Computed values

Q: What does r2SCAN give for a Ga atom (bonded to 4 O; 3.03 Å from the defect) at interstitial H (charge -1; as H on metal; nearest metals Ga at 1.6 Å, In at 2.3 Å, Ga at 3.0 Å, In at 3.1 Å and Ga at 3.2 Å) in a-InGaO (In:Ga = 1:5) (remark: such values missed their lab check; a learned potential made the glass; usually not the lowest form at this charge)?
A: The gallium-71 quadrupolar coupling C_Q is -10.4 MHz and the EFG asymmetry parameter η is 0.68.

Task: estimate the r2SCAN result for a Ga atom (bonded to 5 O; 3.78 Å from the defect) at an O vacancy holding one H (charge +1; as H on metal; the missing O was bonded to 2 In and 2 Ga; nearest metals Ga at 1.6 Å, In at 2.2 Å, In at 2.3 Å, Ga at 2.6 Å and Ga at 3.6 Å) in a-InGaO (In:Ga = 1:1) (remark: such values missed their lab check; a learned potential made the glass).
Answer: gallium-71 quadrupolar coupling C_Q -15.8 MHz and EFG asymmetry parameter η 0.54

Task: estimate the r2SCAN result for a Ga atom (bonded to 5 O; 3.74 Å from the defect) at an O vacancy (charge 0; the missing O was bonded to 1 In, 1 Ga and 1 Zn; nearest metals Ga at 1.5 Å, In at 1.6 Å, Zn at 2.2 Å, Ga at 3.3 Å and Ga at 3.6 Å) in amorphous In-Ga-Zn-O (In:Ga:Zn = 1:4:1) (remark: such values missed their lab check; a learned potential made the glass).
Answer: gallium-71 quadrupolar coupling C_Q -9.5 MHz and EFG asymmetry parameter η 0.37

Task: estimate the HSE06 on r2SCAN geometries result for a Ga atom (bonded to 5 O at 1.83 to 2.08 Å) in a-GaZnO (Ga:Zn = 1:1) (sample 8, generated by quenching, no defect introduced) (remark: such values missed their lab check; a learned potential made the glass).
Answer: gallium-71 quadrupolar coupling C_Q -22.3 MHz